a model fitted to full electron-phonon transport (PBEsol, on bands fitted to HSE06's) gives MgZnS2 (space group P-4m2) a peak thermoelectric power factor for electron doping of 3.7 μW/(cm K²). a model fitted to full electron-phonon transport (PBEsol, on bands fitted to HSE06's, with spin-orbit coupling) gives NaCd2InTe4 (space group I-42m) a peak thermoelectric power factor for electron doping of 7.2 μW/(cm K²).